Simulation summary

Compound; Space group; Functional; Result
Lu; R-3m; DFT (r2SCAN); "N_5d(EF) of Lu in states/(eV·Lu atom) 0.60; N_4f(EF) of Lu in states/(eV·Lu atom) 0.002"
Ca2CuSb2; Cmc21; r2SCAN+rVV10; "N_3d(EF) of Ca in states/(eV·Ca atom) 0.25; N_3d(EF) of Cu in states/(eV·Cu atom) 0.33; N_5s(EF) of Sb in states/(eV·Sb atom) 0.011; N_5p(EF) of Sb in states/(eV·Sb atom) 0.80"
Co5Si2B; I4/mcm; DFT (r2SCAN); "N_3d(EF) of Co in states/(eV·Co atom) 0.60; N_3p(EF) of Si in states/(eV·Si atom) 0.15; N_2p(EF) of B in states/(eV·B atom) 0.14"
Ce3KRb4Se8; R-3m; r2SCAN+rVV10; "N_5d(EF) of Ce in states/(eV·Ce atom) 0.006; N_4f(EF) of Ce in states/(eV·Ce atom) 5.00; N_4p(EF) of Se in states/(eV·Se atom) 0.005"
PtSi2; Pnnm; DFT (r2SCAN); "N_5d(EF) of Pt in states/(eV·Pt atom) 0.29; N_3p(EF) of Si in states/(eV·Si atom) 0.29"
Y2Zn2In3; Cmcm; DFT (r2SCAN); "N_4d(EF) of Y in states/(eV·Y atom) 0.54; N_3d(EF) of Zn in states/(eV·Zn atom) 0.006; N_5s(EF) of In in states/(eV·In atom) 0.013; N_5p(EF) of In in states/(eV·In atom) 0.18"
InNiRhZn; F-43m; DFT (r2SCAN); "N_3d(EF) of Ni in states/(eV·Ni atom) 0.72; N_4d(EF) of Rh in states/(eV·Rh atom) 0.65; N_3d(EF) of Zn in states/(eV·Zn atom) 0.009; N_5s(EF) of In in states/(eV·In atom) 0.034; N_5p(EF) of In in states/(eV·In atom) 0.39"
Al6LaMn6; Imm2; DFT (r2SCAN); "N_5d(EF) of La in states/(eV·La atom) 0.55; N_4f(EF) of La in states/(eV·La atom) 0.072; N_3d(EF) of Mn in states/(eV·Mn atom) 0.67; N_3p(EF) of Al in states/(eV·Al atom) 0.25"
InSbSc2; I-4m2; DFT (r2SCAN); "N_3d(EF) of Sc in states/(eV·Sc atom) 0.66; N_5s(EF) of In in states/(eV·In atom) 0.015; N_5p(EF) of In in states/(eV·In atom) 0.33; N_5s(EF) of Sb in states/(eV·Sb atom) 0.011; N_5p(EF) of Sb in states/(eV·Sb atom) 0.090"
GaMg2Sc; P4/mmm; DFT (r2SCAN); "N_3d(EF) of Sc in states/(eV·Sc atom) 0.93; N_4s(EF) of Ga in states/(eV·Ga atom) 0.009; N_4p(EF) of Ga in states/(eV·Ga atom) 0.53"
Cr2AsTe6; P-31m; r2SCAN+rVV10; "N_3d(EF) of Cr in states/(eV·Cr atom) 0.19; N_4s(EF) of As in states/(eV·As atom) 0.034; N_4p(EF) of As in states/(eV·As atom) 0.18; N_5s(EF) of Te in states/(eV·Te atom) 0.012; N_5p(EF) of Te in states/(eV·Te atom) 0.45"
Ba3PdAu3; Imm2; DFT (r2SCAN); "N_5d(EF) of Ba in states/(eV·Ba atom) 0.58; N_4d(EF) of Pd in states/(eV·Pd atom) 0.14; N_5d(EF) of Au in states/(eV·Au atom) 0.044"
LaPaPt2Ge2; P-3m1; DFT (r2SCAN); "N_5d(EF) of La in states/(eV·La atom) 0.34; N_4f(EF) of La in states/(eV·La atom) 0.034; N_6d(EF) of Pa in states/(eV·Pa atom) 0.51; N_5f(EF) of Pa in states/(eV·Pa atom) 0.65; N_5d(EF) of Pt in states/(eV·Pt atom) 0.065; N_4s(EF) of Ge in states/(eV·Ge atom) 0.004"
Mn23Th6; Fm-3m; DFT (r2SCAN); "N_6d(EF) of Th in states/(eV·Th atom) 0.68; N_5f(EF) of Th in states/(eV·Th atom) 0.18; N_3d(EF) of Mn in states/(eV·Mn atom) 0.31"
PSn3V12; Pmmm; DFT (r2SCAN); "N_3d(EF) of V in states/(eV·V atom) 0.92; N_5s(EF) of Sn in states/(eV·Sn atom) 0.010; N_5p(EF) of Sn in states/(eV·Sn atom) 0.11; N_3p(EF) of P in states/(eV·P atom) 0.065"
AsPd8Sb2; C2/m; DFT (r2SCAN); "N_4d(EF) of Pd in states/(eV·Pd atom) 0.21; N_5s(EF) of Sb in states/(eV·Sb atom) 0.054; N_5p(EF) of Sb in states/(eV·Sb atom) 0.38; N_4s(EF) of As in states/(eV·As atom) 0.073; N_4p(EF) of As in states/(eV·As atom) 0.31"